At the hybrid DFT (HSE06) level, the F–Al complex (F_i–Al_Ga) in InGaZnO4 in P2/m, no. 10 (Ga and Zn ordered in rows, charge +2, spin 3/2, about C1 symmetry, nucleus: O with 1 Ga at 1.91 Å and 2 Zn at 2.04 Å, 5.87 Å from the atom with the most spin) shows a ¹⁷O HFC principal value A_ii (lowest in magnitude) of 18.9 MHz, an intermediate-magnitude principal value of the ¹⁷O hyperfine tensor of 18.9 MHz, a ¹⁷O HFC principal value A_ii (greatest in magnitude) of -90.2 MHz and a core-polarization contribution to the ¹⁷O isotropic hyperfine coupling constant of 31.4 MHz.